Computed values

compound, symmetry, functional, result, experiment
Cs2Al2O(PO4)2, P-1, r2SCAN meta-GGA, mass density 3.48 g/cm³; energy relative to competing phases -42 meV per atom; energy of cohesion 5.52 eV per atom, "Cs2Al2O(PO4)2 (triclinic): density 3.502 g/cm³ (single crystal, calculated from X-ray cell)"
Cr3CP, Cmcm, r2SCAN meta-GGA, total magnetic moment per atom 0.0 μB per atom, -
Lu2NbO5(OH), P-1, r2SCAN meta-GGA, mass density 8.03 g/cm³; energy relative to competing phases 30 meV per atom; energy of cohesion 6.61 eV per atom, -
CsAgSiCl6, P-421m, HSE06 hybrid DFT, calculated band gap 3.9 eV, -
Li3AsO4, I-42m, r2SCAN meta-GGA, cell volume per atom 10 Å³/atom, -
BeCO3, Pma2, r2SCAN meta-GGA, cell volume per atom 10 Å³/atom, -
BeMn2S4, Fd-3m, r2SCAN meta-GGA, total magnetic moment per atom 1.1 μB per atom, -
WMo2Se6, Cm, r2SCAN+D4, calculated band gap 1.1 eV, -
KNp2Se6, Immm, r2SCAN+rVV10, mass density 6.53 g/cm³; energy relative to competing phases -40 meV per atom; energy of cohesion 4.40 eV per atom; N(E_F) 0.38 per eV per atom, -
Li4Pd5O12, C2/c, PBE0, calculated band gap 3.4 eV, -
MgIrGa2, Fm-3m, DFT (PBE), total magnetic moment per atom 0.0 μB per atom, -
CaLu4Au5, Cmcm, r2SCAN meta-GGA, heat of formation -0.9 eV per atom, -
Ag2HgO2, P41212, r2SCAN+rVV10, heat of formation -0.3 eV per atom, -
CuFe2S3, Cc, r2SCAN meta-GGA, heat of formation -0.5 eV per atom, -
MgZn2P2, P42/nmc, LAK, mass density 3.65 g/cm³; energy relative to competing phases 1 meV per atom, -
H2Br3, P-1, HSE06 hybrid DFT, calculated band gap 3.4 eV, -